Computed values

Task: estimate the HSE06 ΔSCF result for an added P atom (bonded to 3 O at 1.59 to 1.64 Å; 4.3 Å into the amorphous SiO2 from the interface) at a Si dangling bond (backed by three O) with P in place of the Si (charge 0; 4.3 Å into the amorphous SiO2 from the interface) in a stack of SiO2 on Si0.75Ge0.25(110) pseudomorphic to Si (remark: atoms' shifts narrowly missed their lab check; one small model of the interface).
Answer: P 2p3/2 BE referenced to the Si0.75Ge0.25 VBM (calibrated to a single experimental peak) 132.97 eV

Task: estimate the RPBE ΔSCF on r2SCAN+rVV10 geometries result for a P atom (bonded to 4 Ta of the surface) of reacted PH3 (split into P (on Ta) and 3 × H (on Ta)) on bare (110)-oriented tantalum surface (adsorbed at a surface density of 0.81 × 10¹⁴ per cm²) (remark: its lab check passed, but had no case like this; other products may be lower).
Answer: P 2p3/2 binding energy (referenced to the Fermi level, calibrated to one measured line) 127.70 eV

Task: estimate the PBEsol ΔSCF on HSE06 geometries result for an added P atom (bonded to 3 C at 1.89 to 1.92 Å; 0.5 Å into the 4H-SiC from the interface at the Si face (0001) of 4H-SiC) at a Si dangling bond (backed by three C) with P in place of the Si (charge 0; 0.5 Å into the 4H-SiC from the interface at the Si face (0001) of 4H-SiC) in a stack of polar-face SiO2/4H-SiC interface model 3 (remark: atoms' shifts narrowly missed their lab check; one small model of the interface).
Answer: P 2p3/2 XPS peak position in binding energy (4H-SiC VBM at zero, calibrated to one measured peak) 129.17 eV

Task: estimate the RPBE ΔSCF on r2SCAN+rVV10 geometries result for a P atom (bonded to 3 O and C) of intact adsorbed BuPO3H2 on Ru(0001)-(2×2) with 0.25 ML of O in hcp sites (adsorbed at a surface density of 0.57 × 10¹⁴ per cm²) (remark: its lab check passed, but had no case like this).
Answer: P 2p3/2 binding energy (referenced to the Fermi level, calibrated to one measured line) 133.28 eV